a-SiO2 with an OH site density of 4.1 sites/nm², H2 adsorbed on a full inhibitor layer of butylphosphonic acid (bound by BuPO3H2 + OH* → PC4H10O3* + H2O; 3.4 per nm²), cell footprint 1.45 nm², gas pressure set to 10 Pa; transition-state theory on ωB97M-V//r²SCAN+rVV10 (remark: r2SCAN+rVV10 missed its lab check on layers' densities and losses; one patch of a glass that a learned potential made; the slab has a lower form); log10 of the fractional coverage of physisorbed or chemisorbed intact molecules in equilibrium with the gas at 250 °C, not counting reactions: -7.5